* triclinic Ge$_{4}$Te$_{3}$Se [P$\bar{1}$, no. 2]: r²SCAN+D4 vacuum-level shift from one side of a freestanding layer to the other 0.02 eV